DFT results

a rearranged form of amorphous InGaZnO4 with OH, after replacing 6.9 OH per nm² by Br, 1.16 nm² cell by r²SCAN+rVV10 (remark: a rebuilt layer, which a real surface needn't reach; from a provisional projection; one patch of a glass that a learned potential made) => ICOHP_avg,before of retained In–O back bonds for surface In that ends up bonded to 3 added Br -3.41 eV, mean ICOHP of remaining indium–oxygen back bonds after the modification at surface In attached to 3 added Br -3.50 eV
structurally rearranged OH-functionalized amorphous Al₂O₃ surface following OH-to-Br ligand exchange at 3.6 nm⁻², simulation cell with a 1.11 nm² cross-section parallel to the surface by r²SCAN+rVV10 (remark: a rebuilt layer, which a real surface needn't reach; from a provisional projection; one patch of a glass that a learned potential made) => ICOHP_avg,before of retained Al–O back bonds for surface Al that ends up bonded to 1 added Br -5.59 eV, mean ICOHP of remaining aluminum–oxygen back bonds after the modification at surface Al attached to 1 added Br -5.03 eV